Simulation summary

* orthorhombic caesium praseodymium sulfate (CsPr(SO4)2) (space group #52): r2SCAN meta-GGA a-axis hole mass mh,a 2.6 m_0, mh* along c 4.8 m_0
* Na2Cd(PO4)F (space group Pnma): r2SCAN meta-GGA hole mass along the b-axis 0.90 m_0, a-axis hole mass mh,a 4.6 m_0, mh* along c 46 m_0
* monoclinic disodium trisulfide (Na2S3) (space group #15): r2SCAN meta-GGA effective hole mass along a direction tilted 13° from the normal to the a–b plane 0.63 m_0, hole mass along the b-axis 1.8 m_0, hole band mass in a direction inclined at 13° to [100] 6.0 m_0
* monoclinic Cs6AgBr5 (space group #12): r2SCAN+rVV10 effective hole mass 12° away from the [10−1] direction 7.0 m_0, hole mass along the b-axis 12 m_0, effective hole mass 12° away from the [101] direction 14 m_0